Simulation summary

compound; space group; functional; volume [Å³/atom]
Cd₂Al₃GaTe₈; C2; DFT-HSE06; 32.9
PdAl; P2₁3; MS2; 14.3